Calculated properties

## amorphous Al₂O₃ bearing OH, reconstructed and then loaded with 0.9 HCl per square nanometre, recoil ejection of Cl from the surface, outward normal impulse on the chlorine atom, bound to 1 surface aluminum atom and recessed 0.34 Å from the highest atom, recoil energy 6.255 eV, one trajectory in a 1.11 nm² cell at 0 K
r2SCAN molecular dynamics results
remark: a learned potential made the glass
chlorine height increase Δh at 8.8 fs: 0.50 Å
chlorine height increase Δh at 19.3 fs: 1.04 Å
chlorine height increase Δh at 29.8 fs: 1.53 Å
chlorine height increase Δh at 41.8 fs: 2.03 Å
chlorine height increase Δh at 55.3 fs: 2.54 Å

## hydroxylated monoclinic HfO2(001), with 7.6 bridging OH per nm², then modified (added HCl: 5.7 per nm²), recoil ejection of Cl from the surface, kick along the outward normal to the Cl atom, which has no covalent bonds to the surface and is outermost, 1.06 nm² cell at 0 K, one trajectory after a recoil of 5.597 eV
r2SCAN molecular dynamics results
chlorine height increase Δh at 10.3 fs: 0.56 Å
chlorine height increase Δh at 19.3 fs: 1.02 Å
chlorine height increase Δh at 29.8 fs: 1.51 Å
chlorine height increase Δh at 41.8 fs: 2.02 Å
chlorine height increase Δh at 55.3 fs: 2.55 Å